{"compound": "amorphous NbTaO5 on top of 4H-SiC", "method": "dielectric-dependent PBE0", "remark": "a learned potential made the glass", "calculated insulator band gap [eV]": 5.089}
{"compound": "ReSi on Si(110), with segregated Ga", "method": "r²SCAN with HSE06 band edges", "remark": "this method failed its lab check", "n-SBH [eV]": 0.60, "p-SBH [eV]": 0.52}
{"compound": "rock-salt NbN(100)/CaCO3(21-34) interface", "method": "r²SCAN+rVV10", "minimum interfacial distance [Å]": 2.19, "dipole potential step across the interface [eV]": 0.59}
{"compound": "R-3m YOF(0001) on P312 SrGeTeO6(0001)", "method": "r²SCAN+rVV10", "ideal work of separation (W_sep) [J/m^2]": 0.34, "minimum interfacial distance [Å]": 2.57, "dipole potential step across the interface [eV]": 0.25}